{"compound": "CsRbNbVN4", "space_group": "F-43m, #216", "method": "DFT-LDA", "calculated band gap [eV]": 1.07}
{"compound": "BaMg2Au4Zn", "space_group": "R-3m, #166", "method": "PET-OMAD-S (machine-learned potential)", "elastic constant C44 [GPa]": 18.71, "Poisson's ratio (Hill average)": 0.363}
{"compound": "BaPt2Au3", "space_group": "P6/mmm", "method": "hybrid DFT (HSE06)", "shear modulus (Hill average) [GPa]": 43.55, "Young's modulus (Hill average) [GPa]": 115.9, "elastic constant C11 [GPa]": 146.8, "elastic constant C12 [GPa]": 80.28, "elastic constant C13 [GPa]": 93.05, "elastic constant C33 [GPa]": 228.9}
{"compound": "stannite-type copper cadmium tin selenide", "system": "Be_{Cu} defect, on 1 of 10 sublattice sites", "method": "DFT (r2SCAN)", "lattice constant a [Å]": 5.844, "lattice constant c [Å]": 11.49, "mean distance from the doped site to its 4 nearest neighbours [Å]": 2.285, "change in volume per atom [%]": -0.110}
{"compound": "Hf3TaMn4", "space_group": "P4/mmm, #123", "method": "DFT (PBEsol)", "bulk modulus [GPa]": 180}
{"compound": "PtAg2Cu4", "space_group": "R3m", "system": "(11-20) surface, 6.8 Å film", "method": "DFT (PBEsol)", "calculated band gap [eV]": 0.00}
{"compound": "LaTa2Ru3", "space_group": "P4/mmm, #123", "method": "DFT (PBEsol)", "remark": "without LO-TO splitting", "highest zone-center phonon frequency [cm⁻¹]": 221}
{"compound": "SrAsH", "space_group": "P21/m", "system": "Se substituting for As, 1 in 16", "method": "PET-OMat-S (machine-learned potential)", "substitution energy [eV]": -0.77}